We ran r2SCAN+rVV10 on Ce2CuPdSb4 (space group P-4m2) and found that its mean Bader charge (Ce) is 1.48 e, its mean Bader charge (Pd) is -0.66 e, its mean Bader charge (Cu) is -0.06 e and its mean Bader charge (Sb) is -0.56 e.
When Ti6Zn7 (space group R-3m) is calculated with r2SCAN, the mean Bader charge (Ti) is 0.82 e and the mean Bader charge (Zn) is -0.70 e.
We ran r2SCAN+rVV10 on AgK4Pu3Se8 (space group R-3m) and found that its mean Bader charge (K) is 0.79 e, its mean Bader charge (Ag) is 0.44 e, its mean Bader charge (Pu) is 1.81 e and its mean Bader charge (Se) is -1.13 e.
We ran r2SCAN on V2Pd9Au (space group P4/mmm) and found that its mean Bader charge (V) is 1.30 e, its mean Bader charge (Pd) is -0.27 e and its mean Bader charge (Au) is -0.22 e.
We ran r2SCAN+rVV10 on Sr3AsBrCl2 (space group P4/mmm) and found that its mean Bader charge (Sr) is 1.52 e, its mean Bader charge (As) is -2.02 e, its mean Bader charge (Br) is -0.83 e and its mean Bader charge (Cl) is -0.86 e.
We ran r2SCAN on Sc6Ir5Zn (space group Immm) and found that its mean Bader charge (Sc) is 1.61 e, its mean Bader charge (Ir) is -1.82 e and its mean Bader charge (Zn) is -0.57 e.
We ran r2SCAN on YRe4Si2 (space group P42/mnm) and found that its mean Bader charge (Y) is 1.74 e, its mean Bader charge (Re) is -0.42 e and its mean Bader charge (Si) is -0.03 e.
When Br5La2 (space group P21/m) is calculated with r2SCAN+rVV10, the mean Bader charge (La) is 1.76 e and the mean Bader charge (Br) is -0.70 e.
We ran r2SCAN on CuO8RhS2 (space group C2/m) and found that its mean Bader charge (Cu) is 1.08 e, its mean Bader charge (Rh) is 1.43 e, its mean Bader charge (S) is 4.04 e and its mean Bader charge (O) is -1.32 e.
We ran r2SCAN on Ba2BiNbO6 (space group R-3) and found that its mean Bader charge (Ba) is 1.59 e, its mean Bader charge (Bi) is 1.93 e, its mean Bader charge (Nb) is 2.84 e and its mean Bader charge (O) is -1.33 e.
When C22H28MgN2O10 (space group P-1) is calculated with r2SCAN+rVV10, the mean Bader charge (N) is -1.36 e, the mean Bader charge (H) is 0.27 e, the mean Bader charge (Mg) is 1.76 e, the mean Bader charge (C) is 0.28 e and the mean Bader charge (O) is -1.28 e.
We ran r2SCAN on ScRuPdSn (space group F-43m) and found that its mean Bader charge (Sc) is 1.56 e, its mean Bader charge (Ru) is -1.03 e, its mean Bader charge (Pd) is -0.85 e and its mean Bader charge (Sn) is 0.31 e.
We ran r2SCAN on Cr3V2W (space group Cmmm) and found that its mean Bader charge (V) is 0.57 e, its mean Bader charge (W) is -0.63 e and its mean Bader charge (Cr) is -0.17 e.
We ran r2SCAN on Co4GeY (space group Cmmm) and found that its mean Bader charge (Y) is 1.69 e, its mean Bader charge (Co) is -0.25 e and its mean Bader charge (Ge) is -0.67 e.
When GaP2S3Sc6 (space group C2/m) is calculated with r2SCAN, the mean Bader charge (Sc) is 1.65 e, the mean Bader charge (Ga) is -1.67 e, the mean Bader charge (P) is -1.85 e and the mean Bader charge (S) is -1.51 e.
When BaCo2GeP (space group I4mm) is calculated with r2SCAN, the mean Bader charge (Ba) is 1.26 e, the mean Bader charge (Co) is -0.01 e, the mean Bader charge (Ge) is -0.45 e and the mean Bader charge (P) is -0.79 e.